DFT results

amorphous Si3N4 with 4.3 NH2 and 4.3 NH per nm², Mo(CO)6 adsorbed on a full inhibitor layer of hexafluoroacetylacetone (enol) (bound by Hhfac + NH2* → C5HO2F6* + NH3; 1.7 per nm²), less one molecule per cell,, 1.16 nm² cell / transition-state theory on rev-vdW-DF2//r2SCAN+rVV10 (remark: not checked against measurements; one patch of a glass that a learned potential made; the slab has a lower form; with estimated vibrations) / k_B T² d ln k_des/dT for molecular desorption at 250 °C 0.45 eV / log10 of the molecular desorption rate constant in s⁻¹ at 150 °C 11.1 / log10 of the molecular desorption rate constant in s⁻¹ at 250 °C 12.1 / log10 of the molecular desorption rate constant in s⁻¹ at 350 °C 12.8
interstitial nitrogen at the commensurate interface between tetragonal-phase MoSi2(110) and silicon-terminated 3C-SiC(111), area per solute 0.71 nm², supercell with 4:9 surface cells, rotation angle 0.1°, in-plane strains in SiC of -2% and -2.3% / r2SCAN (remark: not checked against measurements; an idealized interface, with no sites tried inside the SiC) / ground-state-site segregation energy from an interstitial site in bulk MoSi2 (negative if energetically favourable) -4.98 eV
OH-terminated amorphous SiO2 (4.1 OH nm⁻²), N atom (in C10H31N5Ta; bonded to H, 2 C and Ta) of reacted Ta(NMe2)5 (turned into C10H31N5Ta (with H from the slab, on O)), adsorption density 0.69 nm⁻² / PBEsol ΔSCF on r2SCAN+rVV10 geometries (remark: not checked against measurements; one small patch, and a learned potential made the glass; the surface is metastable, as it has a lower form; other products may be lower) / core-level N 1s binding-energy shift (relative to N bonded to 2 C and Ta in gaseous Ta(NMe2)5, the mean over its unlike such atoms) 1.91 eV
bond scission in a free Co(PF3)2 molecule to form Co(PF3) and PF3 / PBE0-D3(BJ)//ωB97X-D3(BJ) (remark: not checked against measurements; the double hybrid and the other functionals disagree) / bond dissociation energy at 0 K 1.50 eV